Computed values

| Crystal | System | Theory | Remark | ΔE_B(Ta 4f7/2) relative to the substrate line [eV] |
|---|---|---|---|---|
| distorted form of the adsorbate-free c-TaN(100) surface | surface Ta atom (bonded to 5 N, and to Cl of the adsorbate; 0.7 Å below the adsorbate-free surface's top heavy atom; one of 2 alike) beside intact adsorbed MoCl5, coverage 0.65 per nm² | RPBE ΔSCF on r²SCAN+rVV10 geometries | its lab check passed, but had no case like this; the thin slab distorts; the surface is metastable, as it has a lower form; may be in another magnetic state; the slab is probably too thin, so it may be 0.4 eV off | -0.01 |